Computed values

According to r²SCAN, Ga2AlAsTe3 (Cm) has a bulk modulus K of 38 GPa.
According to r²SCAN, tetragonal Zr4Cu3As8 (P-42m, No. 111) has a bulk modulus K of 116 GPa.
At the r2SCAN+rVV10 level, Cu15Cd8TiSn8Te16S16 (P1) shows a bulk modulus K of 58 GPa.
At the r²SCAN level, hexagonal DyZnSn (P6_3/mmc, No. 194) shows a bulk modulus K of 72 GPa.
According to r2SCAN+rVV10, lithiotantite (LiTa3O8) has a bulk modulus K of 126 GPa.
According to r²SCAN, LaMg5Zn2 (Immm) has a bulk modulus K of 47 GPa.
According to r²SCAN, Cu3Ga3Te4Se2 (C2) has a bulk modulus K of 59 GPa.
At the r²SCAN level, hexagonal TaS (P-6m2, No. 187) shows a bulk modulus K of 210 GPa.